DFT results

According to DFT-r2SCAN, NbReSi in Ima2 has a C44 of 112 GPa, a C55 of 156 GPa and a C66 of 163 GPa.
According to r2SCAN+rVV10, AuF2 in Cmce has a C44 of 13.6 GPa, a C55 of 31.0 GPa and a C66 of 8.8 GPa.
At the r2SCAN+U level, Bi$_2$FeMgO$_6$ in R3 shows a C11 of 232 GPa, a C12 of 115 GPa, a C13 of 61.0 GPa, a C33 of 154 GPa, a C44 of 58.9 GPa and a C14 of 7.1 GPa.
At the DFT-r2SCAN level, LaMgAuAl2 in Imm2 shows a C44 of 49.3 GPa, a C55 of 41.1 GPa and a C66 of 45.0 GPa.